DFT results

- NaPd5Si2 (Immm, #71), (103) face: r2SCAN meta-GGA surface energy 1.2 J/m²